* Li2MgCd3 (Cmmm, no. 65): r2SCAN meta-GGA atomic volume 19 Å³/atom
* C4H4O2N4 (Fmmm, no. 69): HSE06+D3 atomic volume 9 Å³/atom
* Li3BiBrCl5 (P1): DFT (PBEsol) atomic volume 22 Å³/atom
* ScRhGeH (P4/nmm): r2SCAN meta-GGA atomic volume 13 Å³/atom
* KB4N4 (P-6m2, no. 187): r2SCAN meta-GGA atomic volume 20 Å³/atom
* Sr4BiSbO (I4mm): r2SCAN meta-GGA atomic volume 31 Å³/atom
* Al6B19O30N5 (Cm, no. 8): r2SCAN meta-GGA atomic volume 8 Å³/atom
* Rb4HgP2 (R-3m, no. 166): r²SCAN+rVV10 atomic volume 39 Å³/atom
* RaSrSb (P4/nmm, no. 129): r²SCAN+rVV10 atomic volume 42 Å³/atom
* 2H-LiTaS2: r2SCAN meta-GGA atomic volume 16 Å³/atom
* Li3Be2I7 (C2/m, no. 12): r2SCAN meta-GGA atomic volume 34 Å³/atom
* Cs3BeI5 (I4/mcm, no. 140): r²SCAN+rVV10 atomic volume 44 Å³/atom
* KPH2 (Imm2, no. 44): r2SCAN meta-GGA atomic volume 20 Å³/atom
* InSn3Te4 (Pm-3m, no. 221): DFT (PBE) atomic volume 33 Å³/atom
* UTiV2O10 (Fddd, no. 70): r2SCAN meta-GGA atomic volume 12 Å³/atom
* Ti2CCl2 (R-3m): r²SCAN+rVV10 atomic volume 15 Å³/atom
* CaBeGe (P4/nmm, no. 129): r2SCAN meta-GGA atomic volume 19 Å³/atom
* LiRaLaCl6 (P3): r²SCAN+rVV10 atomic volume 26 Å³/atom
* Li2CrCl6 (P312, no. 149): r²SCAN+rVV10 atomic volume 20 Å³/atom
* TiBr2Cl4 (P1, no. 1): r²SCAN+rVV10 atomic volume 31 Å³/atom
* Y2PdPt (Fm-3m, no. 225): r2SCAN meta-GGA atomic volume 21 Å³/atom
* Y2CoRhB4 (Pmc21): r2SCAN meta-GGA atomic volume 12 Å³/atom
* LaSnSb2 (C2221, no. 20): r²SCAN+rVV10 atomic volume 30 Å³/atom
* RbMo2SbO8 (P2/c): r²SCAN+rVV10 atomic volume 16 Å³/atom